First-principles data

Formula  Space group  Case  Method  Remark  Result  experiment
InGaSSe  -  2D sheet  HSE06@PBE  -  theoretical widest gap near the Fermi level 2.411 eV; theoretical gap between filled and empty levels 2.411 eV  -
PbFCl-type BaHCl  -  neutral H self-interstitial (H_i), calculated in a cell of 24 atoms  DFT-PBEsol  -  theoretical widest gap near the Fermi level 2.490 eV; theoretical gap between filled and empty levels 0.179 eV  -
Mg2Zn3O5  R3m  N substituting for O (site 4 of 5), 6.67% N  DFT-PBE  doubtful: the moment doesn't fit the electron count, so bands are partly filled on this k-mesh  theoretical widest gap near the Fermi level 0.941 eV; theoretical gap between filled and empty levels 0.000 eV  Zn0.6Mg0.4O (alloy, wurtzite, P63mc): optical gap = 4.35 eV (film, 298 K, direct-gap plot, excitonic edge, barrier layer, optical transmittance)
orthorhombic AgNO2  No. 44  -  vdW-DF2  -  theoretical widest gap near the Fermi level 1.208 eV; theoretical gap between filled and empty levels 1.208 eV  -
monoclinic Li4PH  No. 15  neutral H vacancy (VH), calculated in a cell of 24 atoms  DFT-HSE06  -  theoretical widest gap near the Fermi level 0.515 eV; theoretical gap between filled and empty levels 0.515 eV; net spin moment of the cell 0.999 μB; largest spin moment on one atom 0.037 μB  -
SnO2  -  P substituting for O in a sheet, 7.14% P  HSE06@PBE  -  theoretical widest gap near the Fermi level 1.649 eV; theoretical gap between filled and empty levels 1.280 eV; net spin moment of the cell 1 μB; largest spin moment on one atom 0.253 μB  -
monoclinic As2S3  No. 12  -  PBE+D3  -  theoretical widest gap near the Fermi level 0.845 eV; theoretical gap between filled and empty levels 0.845 eV  As2S3 (amorphous): optical gap = 2.41 eV (295 K, Tauc plot)
tetragonal SnGeSe4  No. 82  Ga on the Sn site (GaSn), +1.5% (001) epitaxial strain, dopant fraction 1/5  DFT-PBEsol  doubtful: the moment doesn't fit the electron count, so bands are partly filled on this k-mesh  theoretical widest gap near the Fermi level 1.354 eV; theoretical gap between filled and empty levels 0.000 eV  -